DFT results

## NiSiP2 (space group P-4m2)
PBEsol results
formation energy from the elements: -0.30 eV per atom

## monoclinic C5FeO5 (space group #15), -2.4% biaxial strain in the (100) plane
HSE06+D3 results
remark: doubtful
hole effective mass mh* harmonically averaged over directions: 6.259 m0

## tetragonal VBBiO (space group #129)
PBEsol results
density of electronic states g(E) within roughly 0.2 eV on either side of the Fermi level: 0.460 states/eV per atom
spin polarization around the Fermi energy: 34.93 %
largest local magnetic moment (spin contribution): 1.628 μ_B

## orthorhombic CoPd3 (space group #59), spins parallel
r2SCAN results
magnetic moment per atom: 0.78 μB per atom
observed: CoPd3 (phase not stated): saturation moment per atom = 0.85 μB (extrapolated to 0 K and infinite field, magnetic induction)

## tetragonal Sc4As2PSe (space group #123)
r2SCAN+rVV10 results
density of electronic states g(E) within roughly 0.2 eV on either side of the Fermi level: 0.212 states/eV per atom

## chalcopyrite CdSiAs2
LAK results
atomic volume: 25.1 Å^3/atom

## NbAlRu (space group Pmma)
r2SCAN results
atomic volume: 15.5 Å^3/atom

## rhombohedral Hf2Mg2C (space group #166), on the lattice of Hf2In2C
LDA results
density of electronic states g(E) within roughly 0.2 eV on either side of the Fermi level: 0.436 states/eV per atom

## tetragonal Sn6Si3C (space group #119), at 2 GPa
r2SCAN results
ΔV/V0: -2.918 %

## tetragonal Au5Cu3 (space group #107)
HSE03 results
density of electronic states g(E) within roughly 0.2 eV on either side of the Fermi level: 0.249 states/eV per atom

## monoclinic AuSn4InSb4 (space group #3), -1.5% uniaxial strain along [001], other dimensions held
rev-vdW-DF2 results
remark: doubtful
density of electronic states g(E) within roughly 0.2 eV on either side of the Fermi level: 0.481 states/eV per atom

## tetragonal FePt2Zn (space group #123), +2.4% biaxial strain in the (001) plane, other dimensions held
LDA results
calculated energy gap: 0.00 eV

## rhombohedral ZnB2GeO6 (space group #148)
MACE-MPA-0 (machine-learned potential) results
elastic stiffness coefficient c44: 46.98 GPa
polycrystalline Poisson's ratio ν (Hill average): 0.288
polycrystalline longitudinal sound velocity: 7.555 km s⁻¹
S-wave velocity of the polycrystalline material: 4.120 km s⁻¹
Debye temperature (elastic): 655.2 K

## cubic YGa3 (space group #221)
HISS results
calculated energy gap: 0.00 eV

## orthorhombic KAuS2 (space group #63)
PBE0 results
calculated minimum direct energy gap: 3.059 eV

## rhombohedral ordered ZnS0.75Te0.25 (space group #160), at 4 GPa
HSE06 results
ΔV/V0: -4.912 %